formula  symmetry  functional  D(E) averaged from about 0.4 eV below to about 0.4 eV above E$_F$ [states/eV per atom]
Ti$_3$Ir$_2$PdZnIn$_2$  Amm2  BLYP  0.646